Crystal; Space group; Functional; Resistivity ρ at 300 K [μΩ·cm]
tetragonal ZnMoPt6; No. 123; r2SCAN; 31